- Y3Sc4InN8 (space group #160), neutral scandium vacancy (V_Sc) (site 3 of 4), simulation box of 48 atoms: DFT (LDA) (remark: doubtful: the moment doesn't fit the electron count, so bands are partly filled on this k-mesh) net spin magnetization integrated over the cell 1.625 μB, largest atomic spin magnetic moment 0.332 μB
- chalcopyrite CdGeP2 (space group #122), substitutional vanadium on the cadmium site, with 25% vanadium: r2SCAN+D3(BJ)-ATM net spin magnetization integrated over the cell 3 μB, largest atomic spin magnetic moment 2.260 μB
- scheelite-type CaMoO4 (space group I41/a), Ir substituting for Ca, 1 in 8: DFT (LDA) net spin magnetization integrated over the cell 3 μB, largest atomic spin magnetic moment 2.205 μB
- LiLa2FeO6 (space group R-3), Br substituting for Li, 1 in 4: DFT (r2SCAN) (remark: not the ground state) net spin magnetization integrated over the cell 14 μB, largest atomic spin magnetic moment 3.149 μB
- AgInSe2 (space group #166), substitutional manganese on the silver site (Mn_Ag), with 25% manganese: BLYP (remark: doubtful: the moment doesn't fit the electron count, so bands are partly filled on this k-mesh) net spin magnetization integrated over the cell 4.755 μB, largest atomic spin magnetic moment 4.428 μB
- CaPdF5 (space group C2/c), O substituting for F (site 1 of 3), 5% O: HISS (remark: doubtful: a missing or small moment may come from starting with too little spin, or none) net spin magnetization integrated over the cell 1 μB, largest atomic spin magnetic moment 0.705 μB
- magnetite (Fe3O4), substitutional lead on the iron site (Pb_Fe) (4-fold site), with 16.7% lead: hybrid DFT (HSE06) net spin magnetization integrated over the cell 24 μB, largest atomic spin magnetic moment 4.121 μB
- Sc3ZnN (space group #74), neutral zinc-on-nitrogen antisite defect (Zn_N), simulation box of 30 atoms: DFT-PBEsol (remark: doubtful: the moment doesn't fit the electron count, so bands are partly filled on this k-mesh) net spin magnetization integrated over the cell 0.735 μB, largest atomic spin magnetic moment 0.057 μB
- CaSb2F12, neutral fluorine vacancy (V_F) (site 1 of 6) in a sheet, simulation box of 30 atoms: DFT (LDA) net spin magnetization integrated over the cell 1 μB, largest atomic spin magnetic moment 0.577 μB
- CsAuCdSe2 (space group #12), neutral cadmium vacancy (V_Cd), simulation box of 30 atoms: DFT (r2SCAN) (remark: doubtful: the moment doesn't fit the electron count, so bands are partly filled on this k-mesh) net spin magnetization integrated over the cell 1.411 μB, largest atomic spin magnetic moment 0.216 μB
- BeZnS2 (space group #122), neutral beryllium vacancy (V_Be), simulation box of 32 atoms: DFT-PBEsol (remark: doubtful) net spin magnetization integrated over the cell 0.272 μB, largest atomic spin magnetic moment 0.025 μB
- Bi2CuO4 (space group #130), substitutional chlorine on the oxygen site (Cl_O), on 1 of 16 sublattice sites: DFT (r2SCAN) (remark: not the ground state) net spin magnetization integrated over the cell 3 μB, largest atomic spin magnetic moment 0.571 μB
- Ni9InSn2 (space group #123), neutral nickel vacancy (V_Ni) (site 3 of 4), simulation box of 48 atoms: DFT (r2SCAN) (remark: doubtful: two programs disagree under PBEsol) net spin magnetization integrated over the cell 5.121 μB
- Li2HfBr6 (space group #162), neutral bromine vacancy (V_Br), simulation box of 27 atoms: HLE16 net spin magnetization integrated over the cell 0.996 μB, largest atomic spin magnetic moment 0.496 μB
- Na2LiScCl6 (space group #146), neutral chlorine vacancy (V_Cl) (site 2 of 2), simulation box of 40 atoms: DFT (r2SCAN) net spin magnetization integrated over the cell 1 μB, largest atomic spin magnetic moment 0.423 μB
- SnS2 (space group #166), substitutional yttrium on the tin site (Y_Sn) (site 1 of 2), on 1 of 12 sublattice sites: r2SCAN+rVV10 (remark: doubtful: the moment doesn't fit the electron count, so bands are partly filled on this k-mesh) net spin magnetization integrated over the cell 0.527 μB, largest atomic spin magnetic moment 0.052 μB